Simulation summary

V2FeAg2KO8 in P-3, no. 147 by r2SCAN+U → zz component of the K electric-field-gradient tensor in its principal axis system -1.31 ×10²¹ V/m², potassium electric field gradient (EFG) asymmetry parameter 0.00, modulus of the potassium nuclear quadrupole coupling e²Qq/h 1.91 MHz, highest ν_NQR(K) 0.955 MHz, zz component of the Ag electric-field-gradient tensor in its principal axis system 1.94 ×10²¹ V/m², silver electric field gradient (EFG) asymmetry parameter 0.00
PaLi2Na2Se4 in C2/m, no. 12 by r2SCAN shifted to the HSE06 gap → computed offset of the absorption onset above the band gap 0.56 eV, direct optical absorption onset E_onset at 10 μm⁻¹ 4.51 eV, linear absorption coefficient (direct transitions, 589 nm) 0.00 per μm, ideal PCE at 0.5 μm absorber thickness (direct transitions only) 9.1 %
Pt2AgSe3 in P-3m1, no. 164 by r2SCAN shifted to the HSE06 gap → computed offset of the absorption onset above the band gap 0.35 eV, direct optical absorption onset E_onset at 10 μm⁻¹ 1.07 eV, linear absorption coefficient (direct transitions, 589 nm) 34 per μm, ideal PCE at 0.5 μm absorber thickness (direct transitions only) 15.9 %
Pt6Fe5Cr in Cmmm, no. 65 by r2SCAN+SOC → orbital magnetic moment of chromium with spins along c 0.014 μ_B, Cr orbital moment for magnetization along the b axis 0.034 μ_B
VRb3Te2S2 in Fmm2, no. 42 by r2SCAN+rVV10 → mean atomic volume 36 Å³/atom
Pt4Pd2Mg in C2/m, no. 12 by r²SCAN → plasma energy ħω_p 3.26 eV, Fermi velocity v_F (rms) 2.30 ×10⁵ m/s, electrical resistivity times electron MFP 13.8 ×10⁻¹⁶ Ω m², smallest principal plasma frequency 2.83 eV, largest principal value of ω_p 3.47 eV, ρλ product along the best axis 12.4 ×10⁻¹⁶ Ω m²
PaMn2Se6 in C2/m, no. 12 by r2SCAN+rVV10 → mean atomic volume 24 Å³/atom
ordered Mg0.5Zn1.5Al in C2/c, no. 15 by r²SCAN → electron occupation of the 3d subshell per zinc atom 10, barycentre of the filled part of the Zn 3d band referenced to the Fermi energy -7.79 eV, electron occupation of the 3p subshell per aluminum atom 3.1, barycentre of the filled part of the Al 3p band referenced to the Fermi energy -3.91 eV